DFT results

According to LDA on r2SCAN+rVV10 geometries, calcium substituting for barium at the 180-degree domain wall on (100) in tetragonal BaTiO₃ (pseudomorphic to SrTiO₃, q = 0, defect coordinates (0, 0, 0) referred to the non-polar parent structure, defect coverage of one per 65 Å² of wall, planar wall displacement) (remark: not checked against measurements; may not be converged with the cell's length) has an Eb of the pristine domain wall (same wall area) of 0.350 eV.
According to PBEsol on r2SCAN+rVV10 geometries, B in place of Al at the 180° domain wall on (10-10) in wurtzite AlN (the zigzag inversion boundary IDB*, at +4% biaxial strain across the polar axis, charge 0, one defect per 94 Å² of wall, wall moving held flat) (remark: not checked against measurements) has an Eb of the pristine domain wall (same wall area) of 1.765 eV.
At the HSE06 on r2SCAN+rVV10 geometries level, substitutional aluminum at the Hf site in the 180° polarization domain wall lying on (010) in Pca2_1 Hf₀.₅Zr₀.₅O₂ (wall preserving the tetragonal pattern and polar-layer registry, alternating cation layers stacked along c, defect of charge -1 at (0, 0, 0) in the nonpolar parent cell, one per 53 Å² of wall, oxygen shifting only within its metal tetrahedron as the wall advances) (remark: not checked against measurements) shows an Eb of the pristine domain wall (same wall area) of 0.145 eV.
At the r2SCAN on r2SCAN+rVV10 geometries level, substitutional tungsten at the Hf site in the 180° polarization domain wall lying on (010) in Pca2_1 Hf₀.₅Zr₀.₅O₂ (wall preserving the tetragonal pattern and polar-layer registry, alternating cation layers stacked along c, defect of charge +2 at (0, 0, 0) in the nonpolar parent cell, one per 53 Å² of wall, oxygen shifting only within its metal tetrahedron as the wall advances) (remark: not checked against measurements) shows an Eb of the pristine domain wall (same wall area) of 0.158 eV.
According to PBEsol on r2SCAN+rVV10 geometries, La substituting for Zr paired with an O vacancy at the 180° domain wall on (010) in polar orthorhombic (Pca2₁) ZrO₂ (Pbca-type wall reversing the tetragonal pattern but keeping polar-layer registry, q = +1 complex involving a 3-coordinate O site, at (0, 0, 0) and (0.25, -0.25, -0.25) in the paraelectric parent cell, one per 54 Å² of wall, switching path with O going through the cation plane) (remark: not checked against measurements) has an Eb of the pristine domain wall (same wall area) of 0.650 eV.
According to r2SCAN+rVV10, Fe in place of Ti paired with a vacancy of O at the head-to-tail 90° domain wall on (101) in tetragonal PbTiO3 (charge +1, defect at (0.5, 0.5, 0.5) and (0.5, 0.5, 1) of the non-polar parent's cell, one defect per 89 Å² of wall) (remark: not checked against measurements; a lower bound) has an Eb of the pristine domain wall (same wall area) of 0.043 eV.
At the HSE06 on r2SCAN+rVV10 geometries level, Sc substituting for Al paired with O substituting for N at the 180° domain wall on (10-10) in wurtzite AlN (IDB* zigzag inversion boundary, net charge +1 on the defect, crystal coordinates (0.333, 0.667, 0) and (-0.333, 0.333, 0) in the non-polar parent cell, defect density on the wall 1 per 185 Å², wall moving as a whole flat front) (remark: not checked against measurements) shows an Eb of the pristine domain wall (same wall area) of 5.947 eV.
At the HSE06 on r2SCAN+rVV10 geometries level, a vacancy of N at the 180° domain wall on (21-30) in wurtzite AlN (an IDB* with a kink every 2½ cells, whose step moves those kinks, charge +1, one defect per 123 Å² of wall) (remark: not checked against measurements) shows an Eb of the pristine domain wall (same wall area) of 1.497 eV.
According to LDA on r2SCAN+rVV10 geometries, Mg in place of Al at the 180° domain wall on (21-30) in wurtzite AlN (an IDB* with a kink every 2½ cells, whose step moves those kinks, charge -1, one defect per 82 Å² of wall) (remark: not checked against measurements) has an Eb of the pristine domain wall (same wall area) of 0.976 eV.
At the PBEsol on r2SCAN+rVV10 geometries level, the Hf-on-Nb substitutional defect at the 180° ferroelectric domain wall parallel to (11-20) in R3c LiNbO₃ (Y-type wall, q = -1, defect at (0, 0, 0) in the rhombohedral cell of the paraelectric parent, 82 Å² of wall per defect) (remark: not checked against measurements) shows an Eb of the pristine domain wall (same wall area) of 0.172 eV.
According to r2SCAN+rVV10, substitutional yttrium at the Hf site in the 180° polarization domain wall lying on (010) in Pca2_1 HfO₂ (tetragonal mode preserved across the wall, polar layers in registry, charge state -1, defect at (0, 0, 0) in the nonpolar parent cell, one defect per 53 Å² of wall, wall motion with O remaining inside its cation tetrahedron) (remark: not checked against measurements) has an Eb of the pristine domain wall (same wall area) of 0.264 eV.
According to LDA on r2SCAN+rVV10 geometries, Al in place of Zr at the 180° domain wall on (010) in polar orthorhombic (Pca21) ZrO2 (with the tetragonal pattern reversed and the polar layers in register, which is locally Pbca, charge -1, defect at (0, 0, 0) of the non-polar parent's cell, one defect per 54 Å² of wall, wall moving with oxygen crossing the cation plane) (remark: not checked against measurements) has an Eb of the pristine domain wall (same wall area) of 0.690 eV.
At the r2SCAN on r2SCAN+rVV10 geometries level, an O-site vacancy at the (010)-plane 180° domain wall in Pca2₁ orthorhombic Hf₀.₅Zr₀.₅O₂ (DW with no tetragonal-mode reversal or polar-layer shift, alternating (001) cation planes, charge state +2, 4-coordinate O site at (0.25, 0.25, 0.25) of the nonpolar parent, 53 Å² of DW per defect, DW migration with O kept inside its cation tetrahedron) (remark: not checked against measurements) shows an Eb of the pristine domain wall (same wall area) of 0.158 eV.
At the LDA on r2SCAN+rVV10 geometries level, a proton bound to N at the 180° domain wall on (10-10) in wurtzite AlN (the zigzag inversion boundary IDB*, charge +1, one defect per 185 Å² of wall, wall moving held flat) (remark: not checked against measurements) shows an Eb of the pristine domain wall (same wall area) of 5.791 eV.
According to r2SCAN+rVV10, substitutional fluorine at the O site in the 180° polarization domain wall lying on (100) in Pca2_1 HfO₂ (with the tetragonal pattern reversed and the polar layers in register, charge +1, defect at (0.25, 0.75, 0.25) of the non-polar parent's cell, 3-fold O site, one defect per 51 Å² of wall, wall moving with oxygen crossing the cation plane) (remark: not checked against measurements) has an Eb of the pristine domain wall (same wall area) of 0.097 eV.
According to r2SCAN+rVV10, tantalum substituting for titanium at the 180-degree domain wall on (100) in tetragonal PbTiO₃ (pseudomorphic to SrTiO₃, q = +1, defect coordinates (0.5, 0.5, 0.5) referred to the non-polar parent structure, defect coverage of one per 65 Å² of wall, planar wall displacement) (remark: not checked against measurements) has an Eb of the pristine domain wall (same wall area) of 0.317 eV.
At the LDA on r2SCAN+rVV10 geometries level, an O-site vacancy at the (010)-plane 180° domain wall in Pca2₁ orthorhombic ZrO₂ (opposite tetragonal-mode signs in the two domains, no polar-layer offset (locally Pbca), q = +2, defect at nonpolar parent coordinates (0.25, 0.75, 0.25), 3-coordinate O site, 54 Å² of DW per defect, DW motion with O crossing the cation plane) (remark: not checked against measurements) shows an Eb of the pristine domain wall (same wall area) of 0.690 eV.
According to PBEsol on r2SCAN+rVV10 geometries, O_N substitutional defect at the 180° DW on (21-30) in wz-AlN (kinked IDB*, kink spacing 2½ cells, migrating by kink motion, charge state +1, one defect per 82 Å² of wall) (remark: not checked against measurements) has an Eb of the pristine domain wall (same wall area) of 0.940 eV.
According to r2SCAN+rVV10, substitutional lanthanum at the Hf site in the 180° polarization domain wall lying on (010) in Pca2_1 HfO₂ (opposite tetragonal-mode signs in the two domains, no polar-layer offset (locally Pbca), q = -1, defect at nonpolar parent coordinates (0, 0, 0), 53 Å² of DW per defect, DW motion with O crossing the cation plane) (remark: not checked against measurements) has an Eb of the pristine domain wall (same wall area) of 0.826 eV.
At the LDA on r2SCAN+rVV10 geometries level, V_Ga–O_N at the 180° (21-30) DW in w-GaN (kinked IDB*, kink spacing 2½ cells, migrating by kink motion, charge state -2, defect at fractional coordinates (0.333, 0.667, 0) and (-0.333, 0.333, 0) of the nonpolar parent cell, one defect per 87 Å² of wall) (remark: not checked against measurements) shows an Eb of the pristine domain wall (same wall area) of 1.146 eV.
At the r2SCAN+rVV10 level, V_O at a (100) 180° domain wall in tetragonal PbTiO₃ (pseudomorphic to SrTiO₃, q = +2, defect coordinates (0.5, 0.5, 0) referred to the non-polar parent structure, defect coverage of one per 145 Å² of wall, planar wall displacement) (remark: not checked against measurements) shows an Eb of the pristine domain wall (same wall area) of 0.753 eV.
According to r2SCAN on r2SCAN+rVV10 geometries, La in place of Hf paired with a vacancy of O at the 180° domain wall on (010) in polar orthorhombic (Pca21) Hf0.5Zr0.5O2 (with the tetragonal pattern reversed and the polar layers in register, which is locally Pbca, cations ordered in planes that alternate along c, charge +1, defect at (0, 0, 0) and (-0.25, -0.25, -0.25) of the non-polar parent's cell, 3-fold O site, one defect per 53 Å² of wall, wall moving with oxygen crossing the cation plane) (remark: not checked against measurements) has an Eb of the pristine domain wall (same wall area) of 0.774 eV.
According to LDA on r2SCAN+rVV10 geometries, Sc in place of Hf paired with a vacancy of O at the 180° domain wall on (010) in polar orthorhombic (Pca21) Hf0.5Zr0.5O2 (with the tetragonal pattern reversed and the polar layers in register, which is locally Pbca, cations ordered in planes that alternate along c, charge +1, defect at (0, 0, 0) and (0.25, -0.25, 0.25) of the non-polar parent's cell, 3-fold O site, one defect per 53 Å² of wall, wall moving with oxygen crossing the cation plane) (remark: not checked against measurements) has an Eb of the pristine domain wall (same wall area) of 0.766 eV.
According to PBEsol on r2SCAN+rVV10 geometries, the Si_Hf defect at the head-to-tail 90° (011) domain wall in Pca21 Hf₀.₅Zr₀.₅O₂ (a twin that exchanges b and c, by the operation (a,c,b), cations ordered in planes that alternate along a, charge 0, defect at (0, 0, 0) of the non-polar parent's cell, one defect per 75 Å² of wall, wall moving with oxygen staying in its cation tetrahedron) (remark: not checked against measurements) has an Eb of the pristine domain wall (same wall area) of 0.068 eV.